{"formula": "orthorhombic VFe2AlB4", "sg": "Pmmm, no. 47", "xc": "r²SCAN", "remark": "metallic, and in good metals electrons carry most of the heat", "B/G ratio": 1.35, "longitudinal acoustic velocity [km/s]": 9.24, "shear sound velocity [km/s]": 5.64, "average elastic wave velocity vm [km/s]": 6.23, "ΘD [K]": 905, "amorphous limit of the lattice thermal conductivity [W m-1 K-1]": 2.7}
{"formula": "monoclinic K6AuI5", "sg": "C2/m, no. 12", "xc": "r2SCAN+rVV10", "average Bader volume of K [Å³]": 22.7, "average Bader volume of Au [Å³]": 55.4, "average Bader volume of I [Å³]": 62.0}
{"formula": "monoclinic BaLaMnSnO6", "sg": "Cm, no. 8", "xc": "r2SCAN+U", "μ_0M_s [T]": 0.35}
{"formula": "tetragonal Zr8Ti", "sg": "I4/mmm, no. 139", "xc": "r²SCAN", "average Bader volume of Zr [Å³]": 23.2, "average Bader volume of Ti [Å³]": 18.2}
{"formula": "hexagonal Hf6PdSe2", "sg": "P-62m, no. 189", "xc": "r²SCAN", "N(EF) [per eV per atom]": 0.47}
{"formula": "monoclinic PbLa2Cl8", "sg": "C2/m, no. 12", "xc": "r2SCAN+rVV10", "ΔHf [eV atom⁻¹]": -2.45}
{"formula": "rhombohedral Mg3Cu2", "sg": "R-3, no. 148", "xc": "r²SCAN", "average volume per atom [Å3/atom]": 17.4}
{"formula": "tetragonal ScCo2Ni4", "sg": "I4/mmm, no. 139", "xc": "r²SCAN", "plasma energy ħω_p [eV]": 4.23, "Fermi-surface rms average of vF [×10⁵ m/s]": 2.68, "product of electrical resistivity ρ and carrier mean free path λ [×10⁻¹⁶ Ω m²]": 9.65, "lowest Drude plasma frequency [eV]": 4.12, "Drude plasma energy (maximum over directions) [eV]": 4.44, "ρ0λ along the best axis [×10⁻¹⁶ Ω m²]": 7.34}